* trigonal SrCa2O3 (P-3m1, No. 164): DFT-r2SCAN lattice constant a 3.484 Å, lattice constant c 8.556 Å, density 3.985 g/cm³, mean distance to the nearest neighbour 2.450 Å, shortest distance from O to its first shell of neighbours 2.433 Å, longest distance from O to its first shell of neighbours 2.533 Å
* orthorhombic Ti4PtAg (Cmmm, No. 65): r2SCAN+rVV10 volume 16 Å³ per atom
* HfZr3O (Pm-3m): DFT-PBEsol density of states within about 0.2 eV of the Fermi level 0.752 states/eV per atom, shear modulus (Hill average) 72.16 GPa, Young's modulus (Hill average) 184.8 GPa, elastic constant C11 218.2 GPa, elastic constant C12 101.6 GPa, elastic constant C44 83.22 GPa
* Ti2Al (P-62m): optPBE-vdW formation energy -0.3 eV per atom
* tetragonal BeZnGe2As4 (I-42m, No. 121): DFT-HSE06 (remark: doubtful: it includes the strain energy of another functional's geometry) formation energy -0.2 eV per atom
* tetragonal MoPtZn (P4mm, No. 99): r2SCAN+SOC formation energy -0.2 eV per atom
* W2GaC (R3m), -1.2% biaxial strain in the (0001) plane: DFT-PBEsol (remark: without LO-TO splitting) highest zone-center phonon 713 cm⁻¹
* tetragonal Ca4CdTe5 (I4/mmm, No. 139): SCAN+rVV10 calculated band gap 0.9 eV
* monoclinic Ba3Sr3P3ICl2 (Cm, No. 8): DFT (LDA) (remark: doubtful: it includes the strain energy of another functional's geometry) energy of mixing from BaSrPCl and BaSrPI in the R3m structure 16.76 meV/atom
* cubic Pt3Pd (Pm-3m, No. 221), using the Pt3Ag cell parameters: DFT-r2SCAN (remark: doubtful) mean Fermi velocity 2.801 10⁵ m/s
* orthorhombic ordered Hf0.5Zr0.5O2 (Pmn21, No. 31), uniaxial [100] strain of -3%: DFT-r2SCAN static dielectric constant 26; vs experimental value: Hf0.5Zr0.5O2 (alloy, mixed orthorhombic/tetragonal): static permittivity = 61 (298 K, 10 nm ALD film, oxygen-deficient (0.1 s ozone dose), 1 kHz, zero bias, small-signal capacitance)
* hexagonal LaPdSn (P-62m, No. 189): CHGNet 0.3.0 (machine-learned potential) (remark: without LO-TO splitting) highest zone-center phonon 99 cm⁻¹